Computed values

formula & system & method & transition-state volume per cation [Å3] & computed band gap (at the transition state) [eV] \\
\hline
Lu-doped polar orthorhombic HfO₂ (Pca2₁) with Lu on 6.25% of cation sites and charge-compensating vacancies on 1.56% of O sites & (111) film, biaxial strain ε = 0%, one Hf₃₀Lu₂O₆₃ quasirandom cell, lowest-lying unconstrained +P to −P path found, 32 f.u. & r2SCAN+rVV10 & 33.77 & 3.94 \\
Ag-doped polar orthorhombic Hf₀.₅Zr₀.₅O₂ (Pca2₁) with Ag on 6.25% of cation sites and charge-compensating vacancies on 4.69% of O sites & cell relaxed to zero stress, single Hf₁₅Zr₁₅Ag₂O₆₁ SQS, all units switched together through Pbcm, oxygen penetrating the cation planes & r2SCAN+rVV10 & 33.28 & 2.71 \\